Computed values

HSE06+D3 run on Bi2Hg5Si4F36 (P-3, No. 147) finished: net magnetic moment = 0.00 μB/atom
HSE06 run on KLiS (P4/nmm) finished: calculated least direct gap = 4.30 eV